When the reaction Ti(CH3)2Cp2* + H* → Ti(CH3)Cp2* + CH4* on Al-terminated Al3Ti(110) is calculated with r²SCAN+rVV10//rev-vdW-DF2 (remark: this method puts whole depositions too far uphill), the reaction energy at infinite separation of the adsorbed species is -0.79 eV.
When the reaction MoCp(NO)* → Mo(Cp)* + NO* on Mo(321) is calculated with r²SCAN+rVV10//rev-vdW-DF2 (remark: this method puts whole depositions too far uphill), the reaction energy at infinite separation of the adsorbed species is 0.11 eV.
We ran RPBE//rev-vdW-DF2 on the surface reaction SiI2OC(CH3)(CHC(CH3)(O))(ads) → acac(ads) + SiI2(ads) on CsCl-type RuSi(110) with Ru/Si termination (acac: acetylacetonate) (remark: not checked against measurements) and found that its reaction energy at infinite separation of the adsorbed species is 0.86 eV.
When the reaction O-H* + Hf(NMe2)4 → O-Hf(NMe2)3* + HNMe2 (Hf(NMe2)4 = tetrakis(dimethylamido)hafnium) at a full inhibitor layer of trimethoxy(propyl)silane (bound by Si(nPr)(OMe)3 + H* → SiC5H13O2* + CH4O; 1.8 per nm²) on TiN(111), with a full layer of O in the places of the next N, and H on one O in three (1.62 nm² cell) is calculated with rev-vdW-DF2//r²SCAN+rVV10 (remark: not checked against measurements; a surface atom is drawn up, over an unknown barrier), the energy change of reaction from isolated reactants to adsorbed products is 1.23 eV.
When Al(CH3)Cl* → Al(CH3)* + Cl* on Rh(211) is calculated with optB88-vdW//rev-vdW-DF2 (remark: this method puts whole depositions too far uphill), the reaction energy at infinite separation of the adsorbed species is -0.53 eV.
When decomposition of adsorbed CH2CH to adsorbed CH2 and adsorbed CH on Al/Sc-terminated Al3Sc(111) is calculated with optB88-vdW//rev-vdW-DF2 (remark: not checked against measurements), the reaction energy at infinite separation of the adsorbed species is -0.39 eV.
When the reaction cyclo[CCH2CHCHCHCHCHCH]* → CH2CCHCHCHCHCHCH* on Al-terminated θ-CuAl2(001) is calculated with r²SCAN+rVV10//rev-vdW-DF2 (remark: not checked against measurements), the reaction energy at infinite separation of the adsorbed species is -0.93 eV.
We ran rev-vdW-DF2 on the elementary step Mo(CO)4* + * → Mo(CO)3* + CO* on Si-terminated Mo3Si(110) (remark: this method puts whole depositions too far uphill) and found that its reaction energy at infinite separation of the adsorbed species is -0.82 eV.
When splitting of chemisorbed CH2CHCHC into adsorbed CHCHCHC and a hydrogen adatom on Si-terminated WSi2(112) with the tetragonal structure is calculated with optB88-vdW//rev-vdW-DF2 (remark: not checked against measurements; the surface itself rearranges), the reaction energy at infinite separation of the adsorbed species is 0.27 eV.
When IrF3(ads) → IrF2(ads) + F(ads) on IrAl(110) with mixed Al/Ir termination is calculated with RPBE//rev-vdW-DF2 (remark: this method puts whole depositions too far uphill), the reaction energy at infinite separation of the adsorbed species is -0.04 eV.
We ran RPBE//rev-vdW-DF2 on CH3C(CH2)(CH3)N* → CH3C(CH2)CH3* + N* on the Mo/N-terminated β-Mo2N(001) surface (remark: not checked against measurements) and found that its reaction energy at infinite separation of the adsorbed species is -0.25 eV.
When the reaction Ru(Me-amd)(CO)2* → Ru(CO)2* + Me-amd* on Ru(10-15) (Me-amd: N,N'-dimethylacetamidinate) is calculated with RPBE//rev-vdW-DF2 (remark: this method puts whole depositions too far uphill), the reaction energy at infinite separation of the adsorbed species is -0.59 eV.
When the reaction CH2OH* → CH2* + OH* on Si-terminated hexagonal MoSi2(10-11) is calculated with rev-vdW-DF2 (remark: not checked against measurements; the surface itself rearranges), the reaction energy at infinite separation of the adsorbed species is -1.56 eV.
We ran r²SCAN on r²SCAN+rVV10 geometries on the reaction Si-Si + H2 → Si-H + H-Si of one molecule with one Si-Si bond in hydrogenated amorphous silicon, with 10% H (modelled as H12Si108) (at one 2.37 Å bond picked for a low transition state, with the attacked Si bonded to 4 Si, and the leaving Si to 4 Si at angles of 84°, 121° and 131° to the bond) (remark: the same calculation in r2SCAN+rVV10 missed its lab check on reaction energies; a learned potential made the glass; some cells of the glass have a lower form) and found that its product-state energy with the free molecule plus empty glass as the zero of energy (negative = more stable) is 0.30 eV.
When the reaction N-[C3H7Cl2Si]* + HfCl4 → N-HfCl3* + [C3H7Cl2Si]Cl at a full inhibitor layer of trichloro(propyl)silane (bound by Si(nPr)Cl3 + H* → SiC3H7Cl2* + HCl; 2.6 per nm²) on amorphous Si3N4 film surface with NH2 and NH site densities of 4.3 and 4.3 nm⁻², respectively (1.16 nm² cell) is calculated with ωB97M-V//r²SCAN+rVV10 (remark: not checked against measurements; its edge-sharing tetrahedra may be unusually reactive; one patch of a glass that a learned potential made; the slab has a lower form), the energy change of reaction from isolated reactants to adsorbed products is 0.23 eV and the ΔE, separated reactants → separated products is 0.87 eV.
When the reaction Ru(tmm)(CO)3 → Ru(tmm)(CO)2* + CO* (Ru(tmm)(CO)3 = tricarbonyl(trimethylenemethane)ruthenium) at a full inhibitor layer of ethanol (bound by EtOH → C2H5O* + ½ H2; 4.7 per nm²), less one molecule per cell, on bare Cu(111) (1.48 nm² cell) is calculated with rev-vdW-DF2//r²SCAN+rVV10 (remark: not checked against measurements; the inhibitors move aside, over an unknown barrier), the energy change of reaction from isolated reactants to adsorbed products is -0.03 eV.
When the dissociation step O2(a) → 2 O(a) over Ir(111) with an acac surface density of 1.9 nm⁻² (1.61 nm² cell, acac: acetylacetonate) is calculated with RPBE//rev-vdW-DF2 (remark: not checked against measurements; an adsorbed state may be short-lived), the reaction energy at infinite separation of the adsorbed species is -2.39 eV.
When the reaction Cl* + H* → HCl(g) (recombinative desorption) at neighbouring atoms of two dimers in one row (Si-Cl and C-H) on otherwise bare Si(001)-(2×1) (2.36 nm² cell) is calculated with rev-vdW-DF2//r²SCAN+rVV10 (remark: not checked against measurements; a state with two lone dangling bonds may have a lower, spin-polarized form; other bonds change too; the surface rearranged as it relaxed), the reaction energy with products at infinite separation is 2.48 eV, the reaction energy to the adsorbed products, before desorption is 2.19 eV and the E_des of the gaseous product is 0.29 eV.
When the reaction CH2CH* → CH2* + CH* on Si/Ti-terminated C54-TiSi2(131) (axes a < b < c) is calculated with RPBE//rev-vdW-DF2 (remark: not checked against measurements), the reaction energy at infinite separation of the adsorbed species is 0.03 eV.
We ran HSE06-D3(BJ)//r²SCAN+rVV10 on the reaction BH3(g) → BH2* + H* (dissociative adsorption) at neighbouring atoms of two dimers in one row (bare Si and bare Si) on clean Si(001)-2x1 (2.36 nm² cell) (remark: not checked against measurements; the path was followed in a higher electronic state) and found that its reaction energy relative to the separated reactants is -1.96 eV.
When the ALD surface step Ti(CH3)Cl3* + H* → Ti(CH3)Cl2* + HCl* on the Al-terminated γ-TiAl(110) slab is calculated with optB88-vdW//rev-vdW-DF2 (remark: this method puts whole depositions too far uphill), the reaction energy at infinite separation of the adsorbed species is 2.16 eV.
When the reaction Ni(Me-amd)* + H* → Ni* + HMe-amd* on Al/Ni-terminated NiAl(110) (HMe-amd: N,N'-dimethylacetamidine, Me-amd: N,N'-dimethylacetamidinate) is calculated with RPBE//rev-vdW-DF2 (remark: this method puts whole depositions too far uphill), the reaction energy at infinite separation of the adsorbed species is 1.11 eV.
When the reaction O-H* + O-HfCl3* → (O)2HfCl2* + HCl (later ligand exchange; following O-H* + HfCl4 → O-HfCl3* + HCl; the grafted Hf is bonded to two O and one OH of the surface) on hydroxylated m-ZrO2(001) (7.5 bridging OH nm⁻²) (1.07 nm² cell) is calculated with r²SCAN+rVV10 (remark: not checked against measurements), the reaction energy with products at infinite separation is 2.34 eV, the overall reaction energy to separated products, best site found is 1.57 eV, the reaction energy to the adsorbed products, before desorption is 1.85 eV and the E_des of the gaseous product is 0.49 eV.
When the reaction Ru(tmm)(CO)3 → C7H5O3Ru* + H* (by C-H scission; Ru(tmm)(CO)3 = tricarbonyl(trimethylenemethane)ruthenium) at a full inhibitor layer of acetylacetone (enol) (bound by Hacac → C5H7O2* + ½ H2; 2.7 per nm²) on bare W(110) (1.48 nm² cell) is calculated with rev-vdW-DF2//r²SCAN+rVV10 (remark: not checked against measurements), the energy change of reaction from isolated reactants to adsorbed products is 1.55 eV.